Relaxed structures from a DFT study of these cases:
- the reaction Al* + F* + Hacnac(g) → Al(acnac)* + HF(g) (acnac = 4-iminopent-2-en-2-olate) at a top Al atom (originally bonded to 3 F and 3 O) on fluorinated α-Al2O3(0001), with 10.2 F per nm²
- the reaction Al(acnac)* + 2 F* → Al vacancy + AlF2(acnac)(g) (acnac = 4-iminopent-2-en-2-olate) at a top Al atom (originally bonded to 3 F and 3 O) on fluorinated α-Al2O3(0001), with 10.2 F per nm²
- the reaction Al* + 3 F* → Al vacancy + AlF3(g) at a top Al atom (originally bonded to 3 F and 3 O) on fluorinated α-Al2O3(0001), with 10.2 F per nm²
- the reaction Al* + 3 F* + Hacnac(g) → Al vacancy + AlF2(acnac)(g) + HF(g) (acnac = 4-iminopent-2-en-2-olate) at a top Al atom (originally bonded to 3 F and 3 O) on fluorinated α-Al2O3(0001), with 10.2 F per nm²
- a top Al atom (originally bonded to 3 F and 3 O) carrying 1 acnac (the surface has 1 F fewer; acnac = 4-iminopent-2-en-2-olate) on fluorinated α-Al2O3(0001), with 10.2 F per nm²

They can include metastable forms and reference structures, such as a clean host or a free molecule. Learned potentials proposed many of the starting structures, and made any amorphous part.

A slab (Al56C5F27H8NO71), relaxed in r2SCAN+rVV10 with the first 42 atoms held:
168
Lattice="12.5758 0 0 -6.2879 10.891 0 0 0 30" pbc="T T F"
F 8.126 1.446 6.001
F 3.639 3.002 6.001
F -0.848 4.56 6
F 7.23 6.113 6.001
F 2.74 7.672 6
F -1.755 9.225 6
F 6.331 10.783 6
Al 0.031 0.167 7.603
Al 8.114 1.724 7.604
Al 3.624 3.28 7.603
Al -0.867 4.836 7.604
Al 7.217 6.391 7.604
Al 2.726 7.947 7.604
Al -1.766 9.503 7.603
F 8.436 0.029 8.319
F 3.944 1.584 8.319
F -0.547 3.14 8.318
F 7.538 4.697 8.318
F 3.046 6.253 8.318
F -1.445 7.808 8.318
F 6.639 9.364 8.318
O 11.106 0.622 8.385
O 1.325 1.072 8.357
O 6.614 2.178 8.385
O 9.409 2.628 8.357
O 2.123 3.734 8.385
O 4.918 4.184 8.357
O -2.368 5.29 8.385
O 0.427 5.74 8.357
O 5.716 6.846 8.385
O -4.065 7.295 8.357
O 1.225 8.402 8.385
O 4.02 8.852 8.357
O -3.267 9.957 8.384
O -0.472 10.407 8.357
Al 5.508 1.033 9.221
Al 1.017 2.589 9.221
Al 9.102 4.145 9.221
Al 4.61 5.701 9.221
Al 0.118 7.257 9.221
Al -4.372 8.813 9.221
Al 3.712 10.369 9.221
Al 2.664 0.471 9.543
Al 10.744 2.024 9.545
Al 6.255 3.58 9.544
Al 1.764 5.137 9.539
Al -2.728 6.692 9.543
Al 5.359 8.25 9.541
Al 0.866 9.807 9.542
O 4.289 0.107 10.467
O 6.815 0.522 10.487
O 9.608 0.899 10.473
O -0.203 1.664 10.472
O 2.319 2.083 10.485
O 5.12 2.455 10.463
O 7.881 3.221 10.471
O 10.405 3.634 10.489
O 0.625 4.011 10.466
O 3.386 4.785 10.456
O 5.918 5.199 10.482
O 8.712 5.567 10.47
O -1.103 6.332 10.468
O 1.422 6.748 10.488
O 4.222 7.127 10.467
O 6.985 7.89 10.471
O -3.068 8.305 10.49
O -0.27 8.677 10.466
O 2.494 9.445 10.47
O 5.018 9.861 10.491
O -4.761 10.235 10.469
Al 0.017 0.01 11.297
Al 8.093 1.564 11.308
Al 3.609 3.128 11.29
Al -0.887 4.673 11.292
Al 7.202 6.23 11.295
Al 2.709 7.789 11.291
Al -1.778 9.346 11.294
Al 5.372 1.029 11.829
Al 0.887 2.582 11.822
Al 8.956 4.134 11.828
Al 4.48 5.705 11.81
Al -0.014 7.252 11.815
Al -4.5 8.812 11.819
Al 3.578 10.366 11.822
O 11.153 0.511 12.635
O 3.856 1.701 12.627
O 6.667 2.056 12.625
O 2.166 3.626 12.626
O 4.686 4.066 12.613
O -2.328 5.177 12.633
O 0.199 5.594 12.648
O 2.971 6.366 12.646
O 5.762 6.746 12.633
O -1.524 7.916 12.647
O 1.276 8.29 12.625
O -3.219 9.852 12.636
O -0.693 10.257 12.647
O 8.357 0.132 12.664
O 1.106 0.928 12.659
O 9.182 2.483 12.66
O -0.629 3.247 12.657
O 7.447 4.8 12.663
O 8.29 7.151 12.652
O 3.802 8.708 12.656
O 6.567 9.477 12.657
Al 2.761 0.584 13.589
Al 10.801 2.122 13.579
Al 6.278 3.66 13.601
Al 1.832 5.232 13.56
Al -2.657 6.795 13.568
Al 5.431 8.355 13.575
Al 0.933 9.893 13.579
Al 12.467 0.011 13.891
Al 7.926 1.542 13.914
Al 3.497 3.117 13.886
Al -1.019 4.668 13.887
Al 7.068 6.226 13.886
Al 2.583 7.776 13.882
Al -1.913 9.352 13.889
O 2.372 1.983 14.733
F 5.06 2.684 14.667
O 10.452 3.531 14.746
O 3.153 4.638 14.749
O 5.965 5.106 14.745
O 1.472 6.635 14.719
O -3.014 8.197 14.73
O 5.068 9.756 14.74
O 6.862 0.37 14.767
F 9.526 1.008 14.817
O -0.43 1.52 14.771
O 7.653 3.07 14.771
F 0.538 4.122 14.819
F 8.631 5.678 14.824
O -1.329 6.182 14.762
F 4.135 7.225 14.842
O 6.768 7.746 14.767
F -0.337 8.756 14.788
O 2.277 9.279 14.767
F -4.845 10.346 14.835
O -2.198 10.872 14.765
Al 0.871 2.432 15.501
Al 8.943 3.983 15.498
Al 4.449 5.528 15.495
Al -0.024 7.081 15.497
Al -4.511 8.655 15.502
Al 3.559 10.207 15.501
Al 5.434 0.523 15.82
H 5.91 2.836 16.752
N 5.635 1.907 17.044
F 0.88 2.66 17.12
F 8.849 4.193 17.122
F 4.47 5.624 17.132
F 0.026 7.201 17.127
F -4.478 8.875 17.125
O -1.001 10.143 17.063
F 3.515 10.452 17.117
C -1.184 10.271 18.344
C 5.532 1.803 18.366
H -2.422 8.59 18.626
H 5.056 3.817 18.876
H -0.726 8.297 18.947
C 5.219 0.595 19.001
H 6.766 3.424 18.965
C -1.526 9.026 19.076
C 5.764 3.038 19.173
H 5.087 0.605 20.073
H -1.701 9.213 20.132
H 5.669 2.852 20.239

A slab (Al56C5F27H8NO71), relaxed in r2SCAN+rVV10 with the first 42 atoms held:
168
Lattice="12.5758 0 0 -6.2879 10.891 0 0 0 30" pbc="T T F"
F 8.126 1.446 6.001
F 3.639 3.002 6.001
F -0.848 4.56 6
F 7.23 6.113 6.001
F 2.74 7.672 6
F -1.755 9.225 6
F 6.331 10.783 6
Al 0.031 0.167 7.603
Al 8.114 1.724 7.604
Al 3.624 3.28 7.603
Al -0.867 4.836 7.604
Al 7.217 6.391 7.604
Al 2.726 7.947 7.604
Al -1.766 9.503 7.603
F 8.436 0.029 8.319
F 3.944 1.584 8.319
F -0.547 3.14 8.318
F 7.538 4.697 8.318
F 3.046 6.253 8.318
F -1.445 7.808 8.318
F 6.639 9.364 8.318
O 11.106 0.622 8.385
O 1.325 1.072 8.357
O 6.614 2.178 8.385
O 9.409 2.628 8.357
O 2.123 3.734 8.385
O 4.918 4.184 8.357
O -2.368 5.29 8.385
O 0.427 5.74 8.357
O 5.716 6.846 8.385
O -4.065 7.295 8.357
O 1.225 8.402 8.385
O 4.02 8.852 8.357
O -3.267 9.957 8.384
O -0.472 10.407 8.357
Al 5.508 1.033 9.221
Al 1.017 2.589 9.221
Al 9.102 4.145 9.221
Al 4.61 5.701 9.221
Al 0.118 7.257 9.221
Al -4.372 8.813 9.221
Al 3.712 10.369 9.221
Al 2.664 0.471 9.544
Al 10.744 2.024 9.547
Al 6.255 3.58 9.544
Al 1.766 5.137 9.54
Al -2.728 6.692 9.543
Al 5.359 8.251 9.541
Al 0.865 9.807 9.542
O 4.29 0.107 10.466
O 6.815 0.521 10.489
O 9.606 0.898 10.475
O -0.203 1.663 10.471
O 2.321 2.084 10.486
O 5.12 2.454 10.463
O 7.883 3.222 10.469
O 10.407 3.635 10.486
O 0.627 4.011 10.466
O 3.386 4.785 10.456
O 5.919 5.2 10.48
O 8.713 5.567 10.469
O -1.101 6.331 10.467
O 1.422 6.75 10.488
O 4.222 7.128 10.465
O 6.986 7.89 10.468
O -3.067 8.305 10.488
O -0.27 8.677 10.466
O 2.492 9.446 10.47
O 5.017 9.861 10.489
O -4.761 10.235 10.469
Al 0.016 0.009 11.297
Al 8.091 1.568 11.312
Al 3.612 3.129 11.296
Al -0.885 4.672 11.288
Al 7.201 6.23 11.295
Al 2.71 7.791 11.29
Al -1.778 9.346 11.291
Al 5.376 1.032 11.831
Al 0.893 2.58 11.822
Al 8.957 4.135 11.827
Al 4.482 5.705 11.809
Al -0.011 7.252 11.815
Al -4.504 8.811 11.818
Al 3.573 10.369 11.824
O 11.152 0.512 12.636
O 3.858 1.693 12.631
O 6.676 2.061 12.619
O 2.173 3.622 12.63
O 4.688 4.068 12.61
O -2.322 5.175 12.628
O 2.969 6.368 12.642
O 5.765 6.747 12.627
O 8.29 7.152 12.649
O -1.523 7.911 12.649
O 1.27 8.293 12.631
O -3.22 9.848 12.633
O 8.353 0.134 12.675
O 1.106 0.925 12.66
O 9.187 2.482 12.657
O -0.624 3.244 12.653
O 7.449 4.803 12.66
O 0.205 5.593 12.65
O 3.797 8.713 12.654
O 6.562 9.474 12.657
O -0.695 10.259 12.654
Al 2.759 0.577 13.594
Al 10.803 2.12 13.576
Al 6.286 3.666 13.61
Al 1.847 5.226 13.557
Al -2.662 6.786 13.566
Al 5.426 8.351 13.579
Al 0.924 9.908 13.59
Al 12.465 0.007 13.89
Al 7.924 1.554 13.921
Al 3.516 3.11 13.897
Al -1.012 4.659 13.878
Al 7.07 6.229 13.884
Al 2.583 7.783 13.878
Al -1.919 9.342 13.88
F 5.094 2.675 14.633
O 2.378 1.978 14.733
O 10.462 3.527 14.739
O 5.97 5.116 14.745
O 1.486 6.628 14.723
O -3.009 8.185 14.732
O 5.062 9.757 14.741
O 6.839 0.405 14.785
F 9.524 1.006 14.825
O -0.426 1.518 14.771
O 7.671 3.083 14.773
F 0.546 4.121 14.816
O 3.166 4.634 14.757
F 8.641 5.683 14.807
O -1.327 6.168 14.764
F 4.144 7.237 14.805
O 6.771 7.75 14.765
F -0.341 8.756 14.79
O 2.262 9.283 14.775
F -4.846 10.341 14.832
O -2.214 10.837 14.783
Al 0.877 2.431 15.491
Al 8.959 3.991 15.503
Al 4.46 5.536 15.502
Al -0.02 7.068 15.462
Al -4.505 8.651 15.503
Al 3.554 10.206 15.504
Al 5.39 0.544 15.837
O 4.889 1.865 16.914
F 0.893 2.687 17.11
F 8.962 4.256 17.117
F 4.417 5.822 17.114
F 0.008 7.349 17.083
F -4.451 8.878 17.124
H -0.167 9.323 17.139
F 3.5 10.427 17.124
N -0.647 10.21 17.233
C 4.436 1.781 18.137
H 2.991 3.325 18.096
C -1.16 10.338 18.449
H 4.595 3.849 18.58
C 3.869 3.041 18.683
C 4.489 0.623 18.881
H -1.883 8.491 19.176
H -0.134 8.638 19.261
C -1.066 9.185 19.395
H 3.575 2.936 19.724
H 4.086 0.642 19.882
H -1.164 9.509 20.428

A slab (Al56C5F27H8NO71), relaxed in r2SCAN+rVV10 with the first 42 atoms held:
168
Lattice="12.5758 0 0 -6.2879 10.891 0 0 0 30" pbc="T T F"
F 8.126 1.446 6.001
F 3.639 3.002 6.001
F -0.848 4.56 6
F 7.23 6.113 6.001
F 2.74 7.672 6
F -1.755 9.225 6
F 6.331 10.783 6
Al 0.031 0.167 7.603
Al 8.114 1.724 7.604
Al 3.624 3.28 7.603
Al -0.867 4.836 7.604
Al 7.217 6.391 7.604
Al 2.726 7.947 7.604
Al -1.766 9.503 7.603
F 8.436 0.029 8.319
F 3.944 1.584 8.319
F -0.547 3.14 8.318
F 7.538 4.697 8.318
F 3.046 6.253 8.318
F -1.445 7.808 8.318
F 6.639 9.364 8.318
O 11.106 0.622 8.385
O 1.325 1.072 8.357
O 6.614 2.178 8.385
O 9.409 2.628 8.357
O 2.123 3.734 8.385
O 4.918 4.184 8.357
O -2.368 5.29 8.385
O 0.427 5.74 8.357
O 5.716 6.846 8.385
O -4.065 7.295 8.357
O 1.225 8.402 8.385
O 4.02 8.852 8.357
O -3.267 9.957 8.384
O -0.472 10.407 8.357
Al 5.508 1.033 9.221
Al 1.017 2.589 9.221
Al 9.102 4.145 9.221
Al 4.61 5.701 9.221
Al 0.118 7.257 9.221
Al -4.372 8.813 9.221
Al 3.712 10.369 9.221
Al 2.664 0.472 9.544
Al 10.744 2.024 9.545
Al 6.255 3.58 9.544
Al 1.765 5.137 9.539
Al -2.728 6.692 9.543
Al 5.36 8.25 9.541
Al 0.866 9.807 9.542
O 4.29 0.106 10.467
O 6.815 0.521 10.488
O 9.608 0.898 10.473
O -0.202 1.663 10.471
O 2.32 2.084 10.485
O 5.119 2.454 10.463
O 7.882 3.222 10.47
O 10.406 3.634 10.486
O 0.626 4.011 10.466
O 3.385 4.785 10.456
O 5.918 5.199 10.48
O 8.712 5.567 10.47
O -1.102 6.332 10.468
O 1.421 6.75 10.488
O 4.222 7.128 10.466
O 6.986 7.891 10.47
O -3.067 8.306 10.491
O -0.269 8.677 10.466
O 2.493 9.444 10.469
O 5.018 9.861 10.49
O -4.76 10.235 10.47
Al 0.017 0.01 11.297
Al 8.092 1.566 11.31
Al 3.611 3.129 11.294
Al -0.887 4.672 11.288
Al 7.201 6.23 11.296
Al 2.71 7.79 11.29
Al -1.776 9.346 11.291
Al 5.374 1.032 11.832
Al 0.891 2.58 11.822
Al 8.953 4.134 11.828
Al 4.481 5.704 11.81
Al -0.012 7.251 11.814
Al -4.501 8.813 11.82
Al 3.578 10.368 11.821
O 11.154 0.511 12.634
O 3.855 1.693 12.63
O 6.672 2.059 12.622
O 2.168 3.623 12.629
O 4.686 4.068 12.61
O -2.325 5.175 12.627
O 2.967 6.367 12.644
O 5.764 6.746 12.628
O -1.523 7.915 12.649
O 1.271 8.29 12.631
O -3.219 9.853 12.642
O 8.358 0.133 12.665
O 1.107 0.927 12.661
O 9.186 2.482 12.656
O -0.627 3.245 12.653
O 7.446 4.802 12.663
O 0.203 5.594 12.65
O 8.291 7.153 12.651
O 3.799 8.711 12.653
O 6.565 9.475 12.657
O -0.694 10.259 12.653
Al 2.761 0.582 13.601
Al 10.803 2.119 13.576
Al 6.278 3.66 13.617
Al 1.84 5.227 13.559
Al -2.661 6.791 13.565
Al 5.428 8.352 13.577
Al 0.935 9.903 13.581
Al 12.468 0.009 13.89
Al 7.926 1.551 13.916
Al 3.505 3.115 13.891
Al -1.016 4.659 13.877
Al 7.067 6.226 13.885
Al 2.586 7.779 13.879
Al -1.914 9.351 13.883
F 5.066 2.679 14.641
O 2.377 1.981 14.739
O 10.458 3.527 14.741
O 5.967 5.114 14.75
O 1.482 6.632 14.73
O -3.005 8.193 14.736
O 5.067 9.757 14.741
O 6.86 0.384 14.772
F 9.528 1.007 14.819
O -0.426 1.52 14.769
O 7.667 3.079 14.767
F 0.543 4.122 14.815
O 3.159 4.638 14.752
F 8.638 5.683 14.814
O -1.33 6.169 14.757
F 4.144 7.234 14.81
O 6.77 7.748 14.763
F -0.343 8.756 14.796
O 2.272 9.279 14.769
F -4.839 10.345 14.831
O -2.194 10.853 14.797
Al 0.874 2.432 15.501
Al 8.952 3.988 15.496
Al 4.453 5.531 15.502
Al -0.026 7.066 15.466
Al -4.508 8.653 15.502
Al 3.557 10.207 15.502
Al 5.437 0.526 15.846
O 5.483 1.932 16.924
F 0.867 2.676 17.118
F 8.918 4.233 17.117
F 4.397 5.797 17.118
F -0.095 7.323 17.089
F -4.471 8.874 17.123
H -0.89 9.172 17.125
F 3.505 10.44 17.121
N -0.785 10.173 17.247
C 5.766 1.996 18.197
H 6.75 3.864 18.225
H 5.024 3.957 18.523
C -0.55 10.454 18.522
C 5.919 3.37 18.737
C 5.91 0.877 18.99
H 0.379 8.679 19.234
H -1.364 8.702 19.419
C -0.467 9.32 19.491
H 6.112 3.368 19.807
H 6.131 1.019 20.036
H -0.353 9.671 20.513

A slab (Al56C5F27H8NO71), relaxed in r2SCAN+rVV10 with the first 42 atoms held:
168
Lattice="12.5758 0 0 -6.2879 10.891 0 0 0 30" pbc="T T F"
F 8.126 1.446 6.001
F 3.639 3.002 6.001
F -0.848 4.56 6
F 7.23 6.113 6.001
F 2.74 7.672 6
F -1.755 9.225 6
F 6.331 10.783 6
Al 0.031 0.167 7.603
Al 8.114 1.724 7.604
Al 3.624 3.28 7.603
Al -0.867 4.836 7.604
Al 7.217 6.391 7.604
Al 2.726 7.947 7.604
Al -1.766 9.503 7.603
F 8.436 0.029 8.319
F 3.944 1.584 8.319
F -0.547 3.14 8.318
F 7.538 4.697 8.318
F 3.046 6.253 8.318
F -1.445 7.808 8.318
F 6.639 9.364 8.318
O 11.106 0.622 8.385
O 1.325 1.072 8.357
O 6.614 2.178 8.385
O 9.409 2.628 8.357
O 2.123 3.734 8.385
O 4.918 4.184 8.357
O -2.368 5.29 8.385
O 0.427 5.74 8.357
O 5.716 6.846 8.385
O -4.065 7.295 8.357
O 1.225 8.402 8.385
O 4.02 8.852 8.357
O -3.267 9.957 8.384
O -0.472 10.407 8.357
Al 5.508 1.033 9.221
Al 1.017 2.589 9.221
Al 9.102 4.145 9.221
Al 4.61 5.701 9.221
Al 0.118 7.257 9.221
Al -4.372 8.813 9.221
Al 3.712 10.369 9.221
Al 2.664 0.472 9.544
Al 10.744 2.024 9.545
Al 6.255 3.58 9.544
Al 1.765 5.136 9.54
Al -2.729 6.692 9.543
Al 5.36 8.25 9.541
Al 0.866 9.808 9.542
O 4.29 0.107 10.467
O 6.815 0.522 10.488
O 9.608 0.898 10.473
O -0.203 1.664 10.471
O 2.32 2.084 10.485
O 5.12 2.454 10.463
O 7.882 3.222 10.47
O 10.406 3.634 10.486
O 0.626 4.011 10.466
O 3.386 4.784 10.456
O 5.918 5.199 10.481
O 8.712 5.567 10.47
O -1.102 6.332 10.468
O 1.421 6.75 10.489
O 4.222 7.127 10.466
O 6.986 7.89 10.47
O -3.067 8.306 10.49
O -0.269 8.677 10.466
O 2.493 9.444 10.47
O 5.018 9.861 10.489
O -4.76 10.235 10.469
Al 0.017 0.01 11.297
Al 8.092 1.566 11.311
Al 3.611 3.128 11.294
Al -0.887 4.672 11.288
Al 7.201 6.23 11.296
Al 2.71 7.79 11.29
Al -1.776 9.346 11.29
Al 5.374 1.032 11.831
Al 0.89 2.581 11.822
Al 8.953 4.134 11.828
Al 4.481 5.704 11.81
Al -0.012 7.251 11.815
Al -4.501 8.813 11.82
Al 3.577 10.368 11.821
O 11.154 0.511 12.634
O 3.855 1.696 12.628
O 6.671 2.058 12.624
O 2.168 3.624 12.629
O 4.686 4.068 12.612
O -2.325 5.176 12.627
O 2.968 6.367 12.645
O 5.764 6.747 12.629
O -1.523 7.915 12.648
O 1.272 8.29 12.631
O -3.219 9.853 12.639
O 8.357 0.133 12.666
O 1.107 0.927 12.66
O 9.186 2.481 12.656
O -0.627 3.245 12.653
O 7.445 4.802 12.663
O 0.203 5.594 12.65
O 8.292 7.154 12.652
O 3.8 8.711 12.653
O 6.565 9.476 12.656
O -0.693 10.259 12.651
Al 2.761 0.584 13.596
Al 10.802 2.119 13.577
Al 6.279 3.66 13.619
Al 1.839 5.228 13.56
Al -2.66 6.791 13.565
Al 5.428 8.352 13.577
Al 0.934 9.902 13.582
Al 12.468 0.009 13.889
Al 7.925 1.549 13.918
Al 3.505 3.116 13.891
Al -1.017 4.659 13.877
Al 7.068 6.226 13.885
Al 2.586 7.779 13.88
Al -1.914 9.353 13.88
F 5.064 2.677 14.646
O 2.376 1.982 14.737
O 10.458 3.527 14.741
O 1.481 6.633 14.731
O -3.004 8.195 14.736
O 5.068 9.757 14.739
O 6.859 0.381 14.775
F 9.528 1.007 14.819
O -0.426 1.519 14.768
O 7.668 3.079 14.767
F 0.543 4.123 14.816
O 3.159 4.638 14.753
O 5.967 5.114 14.75
F 8.638 5.683 14.815
O -1.33 6.17 14.756
F 4.145 7.234 14.811
O 6.772 7.749 14.765
F -0.344 8.758 14.796
O 2.274 9.28 14.77
F -4.84 10.345 14.832
O -2.195 10.859 14.785
Al 0.873 2.431 15.5
Al 8.952 3.987 15.498
Al 4.453 5.532 15.502
Al -0.027 7.068 15.467
Al -4.507 8.655 15.501
Al 3.56 10.206 15.502
Al 5.432 0.528 15.843
O 5.528 1.925 16.927
F 0.865 2.669 17.118
F 8.923 4.234 17.118
F 4.399 5.793 17.119
F -0.102 7.326 17.09
F -4.457 8.876 17.123
H -1.011 9.172 17.101
F 3.521 10.442 17.12
N -0.89 10.168 17.239
C 5.696 1.975 18.221
H 6.815 3.761 18.333
H 5.083 3.992 18.481
C -0.791 10.44 18.534
C 5.907 3.338 18.772
C 5.68 0.854 19.023
H -0.163 8.535 19.254
H -1.883 8.846 19.409
C -0.895 9.305 19.499
H 6.004 3.328 19.855
H 5.797 0.987 20.087
H -0.752 9.633 20.525

A slab (Al56C5F27H8NO71), relaxed in r2SCAN+rVV10 with the first 42 atoms held:
168
Lattice="12.5758 0 0 -6.2879 10.891 0 0 0 30" pbc="T T F"
F 8.126 1.446 6.001
F 3.639 3.002 6.001
F -0.848 4.56 6
F 7.23 6.113 6.001
F 2.74 7.672 6
F -1.755 9.225 6
F 6.331 10.783 6
Al 0.031 0.167 7.603
Al 8.114 1.724 7.604
Al 3.624 3.28 7.603
Al -0.867 4.836 7.604
Al 7.217 6.391 7.604
Al 2.726 7.947 7.604
Al -1.766 9.503 7.603
F 8.436 0.029 8.319
F 3.944 1.584 8.319
F -0.547 3.14 8.318
F 7.538 4.697 8.318
F 3.046 6.253 8.318
F -1.445 7.808 8.318
F 6.639 9.364 8.318
O 11.106 0.622 8.385
O 1.325 1.072 8.357
O 6.614 2.178 8.385
O 9.409 2.628 8.357
O 2.123 3.734 8.385
O 4.918 4.184 8.357
O -2.368 5.29 8.385
O 0.427 5.74 8.357
O 5.716 6.846 8.385
O -4.065 7.295 8.357
O 1.225 8.402 8.385
O 4.02 8.852 8.357
O -3.267 9.957 8.384
O -0.472 10.407 8.357
Al 5.508 1.033 9.221
Al 1.017 2.589 9.221
Al 9.102 4.145 9.221
Al 4.61 5.701 9.221
Al 0.118 7.257 9.221
Al -4.372 8.813 9.221
Al 3.712 10.369 9.221
Al 2.671 0.477 9.541
Al 10.75 2.032 9.538
Al 6.248 3.581 9.548
Al -2.724 6.693 9.536
Al 5.357 8.246 9.535
Al 0.869 9.807 9.538
Al 1.763 5.131 9.554
O 4.3 0.107 10.471
O 6.817 0.52 10.49
O 9.614 0.904 10.469
O -0.205 1.672 10.466
O 2.324 2.084 10.493
O 5.122 2.452 10.481
O 7.878 3.227 10.456
O 10.413 3.644 10.488
O 0.621 4.01 10.489
O 3.382 4.778 10.469
O 5.913 5.195 10.469
O 8.717 5.571 10.468
O -1.106 6.337 10.47
O 1.42 6.752 10.49
O 4.218 7.124 10.465
O 6.988 7.891 10.454
O -3.06 8.307 10.48
O -0.263 8.685 10.474
O 2.497 9.44 10.466
O 5.019 9.862 10.483
O -4.75 10.24 10.462
Al 0.029 0.016 11.273
Al 8.086 1.575 11.289
Al 3.605 3.123 11.339
Al -0.892 4.688 11.323
Al 7.186 6.229 11.278
Al 2.712 7.776 11.299
Al -1.777 9.347 11.281
Al 0.895 2.605 11.845
Al 8.947 4.177 11.812
Al 4.458 5.686 11.825
Al -0.001 7.24 11.82
Al -4.482 8.801 11.802
Al 3.59 10.354 11.791
Al 5.381 1.048 11.851
O 8.389 0.143 12.643
O 11.187 0.497 12.611
O 9.184 2.532 12.604
O 4.694 4.057 12.628
O 7.431 4.803 12.634
O 0.197 5.601 12.642
O 5.764 6.737 12.599
O 8.308 7.151 12.617
O 1.284 8.3 12.634
O 3.8 8.706 12.644
O 6.582 9.468 12.609
O -3.19 9.849 12.611
O 1.081 0.95 12.652
O 3.865 1.67 12.665
O 6.697 2.045 12.658
O -0.639 3.215 12.708
O 2.186 3.605 12.666
O -2.305 5.138 12.673
O 2.955 6.358 12.673
O -1.505 7.915 12.651
O -0.671 10.284 12.703
Al 10.736 2.076 13.44
Al 5.451 8.325 13.524
Al 0.968 9.9 13.527
Al 2.691 0.548 13.556
Al 6.272 3.663 13.643
Al -2.655 6.78 13.587
Al 1.801 5.196 13.666
Al 7.097 6.233 13.848
Al 8.054 1.629 13.903
Al 2.6 7.776 13.896
Al -1.872 9.321 13.866
Al 6.226 10.842 13.868
Al 3.513 3.096 13.969
Al -0.961 4.647 13.961
F 7.016 0.403 14.711
O 9.653 1.15 14.735
F 5.089 2.74 14.731
O 6.005 5.149 14.746
F 8.701 5.683 14.678
O 6.794 7.764 14.698
O -3.003 8.23 14.716
O 5.086 9.701 14.673
F -2.243 10.797 14.724
O 2.454 1.923 14.779
O 7.681 3.129 14.769
F 0.579 4.278 14.765
O 3.19 4.654 14.792
O -1.326 6.198 14.785
O 1.481 6.695 14.763
F 4.15 7.238 14.831
F -0.327 8.838 14.82
O 2.291 9.324 14.784
O 10.498 3.492 14.936
O -4.832 10.496 14.882
O -0.403 1.405 14.982
Al 3.608 10.341 15.271
Al -4.534 8.775 15.418
Al 4.494 5.547 15.503
Al -0.031 7.117 15.508
Al 8.867 4.02 15.689
Al 1.238 1.26 15.806
Al 10.796 1.972 16.132
F 10.41 0.166 16.79
H 8.268 6.201 16.874
O 9.27 2.698 16.995
N 8.384 5.21 17.072
F 4.565 5.783 17.133
F -0.066 7.387 17.126
F -4.524 8.528 17.061
F -0.687 2.49 17.291
F 1.521 0.966 17.391
C 8.815 2.601 18.251
C 7.975 4.92 18.285
H 8.654 0.489 18.477
C 8.129 3.622 18.835
H 7.629 6.971 18.793
H 6.24 5.896 18.938
H 10.18 1.172 19.024
C 9.103 1.345 18.984
C 7.32 5.974 19.106
H 7.761 3.461 19.837
H 8.712 1.404 19.996
H 7.51 5.829 20.168
